Calculated properties

ordered Ga0.5Al0.5N (Pmc21) by HSE06 => calculated band gap 4.42 eV
LiAlPb2O6 (R3) by SevenNet-l3i5 (machine-learned potential) => volume 11.9 Å³ per atom
La2SnN (R-3m) by HSE06 (remark: doubtful: it includes the strain energy of another functional's geometry) => energy of formation -1.04 eV per atom
Ba2SnI6 (C2/m), cell parameters taken from Sr2SnI6 by r²SCAN+rVV10 (remark: without LO-TO splitting) => top optical phonon 130 cm⁻¹
Cu2TlInSe4 (I-4) by LDA => volume 23.7 Å³ per atom
MgCdO2 (R-3m), +2.4% biaxial strain in the (0001) plane, other dimensions held by LDA => calculated smallest direct gap 1.608 eV
bixbyite In2O3, +2.4% (001) biaxial strain by HSE06 => calculated smallest direct gap 2.423 eV [experiment: unstrained In2O3 (Ia-3): band gap 2.6 eV]
Au2CrO2 (P-3m1), -1% biaxial strain in the (0001) plane by r²SCAN+rVV10 => spin polarisation near the Fermi level 86.13 %, largest spin moment on one atom 2.381 μB, energy relative to the unstrained cell 2.708 meV/atom, mean in-plane stress, positive in tension -3.354 GPa
CsPbGaCl6 (P312) by r2SCAN => calculated smallest direct gap 3.997 eV
Mo2RuNi (P4/mmm) by BLYP => volume 14.6 Å³ per atom
Cu2InBTe2Se2 (P1) by r²SCAN+SOC (remark: doubtful: it includes the strain energy of another functional's geometry) => energy of formation -0.20 eV per atom
HfSi5C6 (R3), +1.5% (0001) biaxial strain by r2SCAN => strain normal to the (0001) plane -0.724 %
CaGa2Se2Te2 (Cccm) by r2SCAN => volume 28.9 Å³ per atom
TiCu2Al (F-43m) by PBEsol => bulk modulus 137 GPa
ordered Ga1.5Al0.5NP (P3m1), uniaxially strained by +0.75% along [11-20] by r2SCAN => density of states within about 0.2 eV of the Fermi level 0.059 states/eV per atom, energy relative to the unstrained cell 0.402 meV/atom, uniaxial stress, positive in tension 1.100 GPa
Ga4N3P (P3m1) by r2SCAN => lattice constant a 3.336 Å, lattice constant c 11.06 Å, density 5.483 g/cm³, mean distance to the nearest neighbour 1.994 Å
Ag2CdPbTe4 (I-42m) by PET-OMat-S (machine-learned potential) => energy of formation -0.18 eV per atom
TiSnPtS6 (P3m1) by r²SCAN-L => mean electron mass 1.02 electron masses
SnCO2Cl (C2/m) by PBEsol => hole mass (harmonic mean over directions) 1.085 m_e, shear modulus (Hill average) 10.34 GPa, Young's modulus (Hill average) 24.76 GPa, Poisson's ratio (Hill average) 0.197, longitudinal speed of sound in a polycrystal 2.663 km/s
Pb5SeTe4 (C2/m), +2% biaxial strain in the (010) plane by HSE06 => volume 34.4 Å³ per atom
Co2HfSi2 (Fmmm) by r²SCAN+rVV10 => density of states within about 0.4 eV of the Fermi level 0.469 states/eV per atom
Y2PTe (R-3m) by HSE06 => density of states within about 0.2 eV of the Fermi level 0.323 states/eV per atom, mean Fermi velocity 6.773 10⁵ m/s
MgZn5O6 (P-3m1) by r2SCAN (remark: without LO-TO splitting) => top optical phonon 618 cm⁻¹
LiCd2AlSe4 (I-4), under 8 GPa pressure by r2SCAN => lattice constant a 5.662 Å, lattice constant c 11.25 Å, density 5.293 g/cm³, mean distance to the nearest neighbour 2.391 Å, shortest distance from Se to its first shell of neighbours 2.330 Å, longest distance from Se to its first shell of neighbours 2.573 Å